BiGaHf2Ti4O16 (P-1); r2SCAN+rVV10; ΔHf -3.0 eV atom⁻¹
La3Cu2Sb4 (I-42d, tetragonal); DFT (r2SCAN); ΔHf -1.0 eV atom⁻¹
ZrIn (Cmcm, orthorhombic), (111) surface; DFT (PBEsol); specific surface energy 1.3 J/m2
α-molybdic anhydride; DFT (r2SCAN); magnetization M 0.0 Bohr magnetons per atom
zinc antimonite (P42/mbc, tetragonal); hybrid DFT (HSE06); ΔHf -1.3 eV atom⁻¹
Co3Ge2 (R-3m, rhombohedral); DFT (r2SCAN); magnetization M 0.0 Bohr magnetons per atom
LaPd5 (P6/mmm), (11-20) surface; DFT (r2SCAN); specific surface energy 1.4 J/m2
SnSiO3 (R-3, rhombohedral); DFT (r2SCAN); modulus of elasticity in shear 33 GPa; elastic modulus 78 GPa